First-principles data

* Janus SnSSe (P3m1, No. 156), ultrathin sheet, 4-layer slab: DFT-LDA (remark: doubtful) electron affinity 6.55 eV
* Al3PAs2(100) slab (I-4m2, No. 119), 9.9 Å thin film: r²SCAN electron affinity 4.58 eV
* bulk Janus 3R-MoSSe, ultrathin sheet, 2-layer slab: HSE (remark: doubtful) electron affinity 3.65 eV
* silica(110) slab (I-4, No. 82), 18.8 Å thin film: PBE0@PBE electron affinity 3.48 eV; vs experiment: SiO2 (phase not stated): electron affinity = 0.9 eV
* KO3Br(11-20) slab (R3m, No. 160), 9.1 Å thin film: PBE+D3(BJ) electron affinity 2.45 eV
* AlBNP (P3m1), (11-20) surface, 7.9 Å film: MS2 electron affinity 3.26 eV
* ordered W0.5Mo0.5S2 (C2/m, No. 12), ultrathin sheet, 1 layer thick: vdW-DF-cx electron affinity 4.17 eV
* BaS (P63/mmc), (11-20) surface, 6.6 Å film: WC electron affinity 2.02 eV; vs experiment: BaS (cubic, Fm-3m): electron affinity = 0.84 eV (800 K)
* 4H-cadmium iodide (P6_3mc, No. 186), ultrathin sheet, 3-layer slab: DFT-LDA electron affinity 4.19 eV
* ordered Hf0.5Zr0.5S2 (C2/m, No. 12), ultrathin sheet, 1 layer thick: HSE06@PBE electron affinity 4.76 eV
* InGa3As3Sb(010) slab (Cm, No. 8), 6.3 Å thin film: WC electron affinity 4.76 eV
* ordered Cs0.5Rb0.5Cl(10-10) slab (P-3m1, No. 164), 8.0 Å thin film: HSE06@PBE electron affinity 1.48 eV